Y$_2$Pt$_4$InSi$_3$ (yttrium platinum indium silicide) (P-4m2, no. 115)
functional: DFT (r2SCAN)
unscreened free-electron (Drude) plasma energy: 4.95 eV
unscreened plasma energy (minimum over polarisation directions): 4.44 eV
lowest bulk plasmon energy: 17.16 eV
plasmonic figure of merit −ε′/ε″ at 633 nm: 0.15
total solar absorptance of an opaque surface: 43 %
visible light transmittance of a 10 nm film: 39 %

Fr$_8$CmO$_6$ (P-1, no. 2)
functional: r2SCAN+rVV10
abs(m$_s$) on Cm (SOC): 5.36 μB
net spin magnetisation including spin-orbit coupling: 5.83 μB per formula unit

intermetallic La$_2$Zn$_5$Sn (Cmcm, no. 63)
functional: DFT (r2SCAN)
Drude plasma energy ħΩ_p: 2.75 eV
RMS Fermi velocity: 3.52 ×10⁵ m/s
ρ$_0$ × λ: 27.3 ×10⁻¹⁶ Ω m²
min. plasma freq.: 1.96 eV
plasma frequency along the direction where it is highest: 3.45 eV
ρ × λ (best axis): 18.1 ×10⁻¹⁶ Ω m²

intermetallic TiNiPtAl (F-43m, no. 216)
functional: DFT (r2SCAN)
mass density: 9.81 g/cm3

CsU(PO$_4$)$_2$ (C2/m, no. 12)
functional: r2SCAN+U
valence-band separation E$_{v1}$ − E$_{v2}$ within the VBM spin channel: 0.18 eV
energy separation between the spin-up and spin-down valence-band maxima: 0.19 eV

Ca4Rh (I41/amd)
functional: DFT (r2SCAN)
450 nm reflectance: 48 %
550 nm reflectance: 50 %
633 nm reflectance: 59 %
650 nm reflectance: 61 %

ZrNb$_2$C$_2$ (zirconium niobium carbide) (Immm, no. 71)
functional: DFT (r2SCAN)
average QTAIM atomic volume of Zr: 14.3 Å3
average QTAIM atomic volume of Nb: 15.5 Å3
average QTAIM atomic volume of C: 12.8 Å3

SnMoO$_4$ (tin molybdenum oxide) (I4$_1$md, no. 109), 119Sn nuclear gamma resonance (NGR) spectrum
functional: DFT (r2SCAN)
Sn isomer shift relative to CaSnO$_3$ or SnO$_2$: 0.20 mm/s
Sn Mössbauer ΔE$_Q$: -0.63 mm/s
EFG V$_{zz}$ (Sn): 7.54 ×10²¹ V/m²
electric field gradient asymmetry η at the tin nucleus: 0.19

maslovite (BiPtTe)
functional: r2SCAN+rVV10
remark: metallic, and in good metals electrons carry most of the heat
Wiedemann–Franz estimate of the electron thermal conductivity in r2SCAN at room temperature: 21 W/(m K)
Pugh's ductility index (B/G): 2.58
longitudinal speed of sound: 3.59 km s⁻¹
shear wave velocity: 1.81 km s⁻¹
average acoustic velocity: 2.03 km s⁻¹
Θ$_D$: 207 K
theoretical minimum κ$_L$: 0.47 W/(m K)

intermetallic Co$_2$RuIr$_2$ (P-3m1, no. 164)
functional: DFT (r2SCAN)
color coordinate L*: 88
CIE a*: 0.00
b* (CIELAB color): 1
CIE 1976 a,b chroma: 1

C$_{12}$H$_{12}$Br$_2$N$_4$O$_3$ (P2$_1$, no. 4)
functional: r2SCAN+rVV10
average QTAIM atomic volume of C: 7.9 Å3
average QTAIM atomic volume of H: 5.4 Å3
average QTAIM atomic volume of O: 17.3 Å3
average QTAIM atomic volume of N: 12.4 Å3
average QTAIM atomic volume of Br: 36.2 Å3

RuIrGaSi (ruthenium iridium gallium silicide) (F-43m, no. 216)
functional: hybrid DFT (HSE06)
calculated band gap with SOC: 0.00 eV